[DFT (r2SCAN)] LiErS2 in R-3m, (0001) surface (remark: 4f levels left out): E_vac − E_VBM = 4.86 eV
[r2SCAN+rVV10] As2Se2S in C2/m, (100) surface plane: E_vac − E_VBM = 5.36 eV